solid Sn2(NEt2)2(Me)4Cl2, molecular crystal, space group C2/c, 4 formula units per primitive cell / rev-vdW-DF2 / average length of the Sn–Cl bonds: 2.580 Å / average length of the Sn–C bonds: 2.156 Å / average length of the Sn–N bonds: 2.300 Å / closest intermolecular Cl···H contact: 2.71 Å / shortest nonbonded H...H distance between molecules: 2.15 Å / closest intermolecular C···H contact: 2.85 Å